First-principles data

At the HSE06, on the structure from r²SCAN level, double perovskite Ba2LuTaO6 shows a HSE06 electronic dielectric constant of 4.10.
According to HSE06, on the structure from r²SCAN, As1 Be1 Na1 (P63/mmc, hexagonal) has a HSE06 electronic dielectric constant of 7.07.
According to HSE06, on the structure from r²SCAN+U, Be2 F13 V3 (R-3m, rhombohedral) has a HSE06 electronic dielectric constant of 1.71.
According to HSE06, on the structure from r²SCAN+rVV10, K1 Pb2 Rb1 S3 (Cc, monoclinic) has a HSE06 electronic dielectric constant of 4.56.
According to HSE06, on the structure from r²SCAN+rVV10, BaLa2S4 (I-42d) has a HSE06 electronic dielectric constant of 6.28.
According to HSE06, on the structure from r²SCAN+rVV10, monoclinic Cu2SiS3 (Cc, monoclinic) has a HSE06 electronic dielectric constant of 6.73.
At the HSE06, on the structure from r²SCAN level, Ca1 Ga2 N2 (P63/mmc, hexagonal) shows a HSE06 electronic dielectric constant of 6.65.